{"compound": "Hf3ZrN3", "space_group": "R3m", "system": "(11-20) surface, 8.0 Å film", "method": "r2SCAN", "γ_surf [J m⁻²]": 2.49}
{"compound": "Sc₂W₂C₃", "space_group": "C2/m", "system": "(001) surface, 10.3 Å film", "method": "PBEsol", "γ_surf [J m⁻²]": 2.42}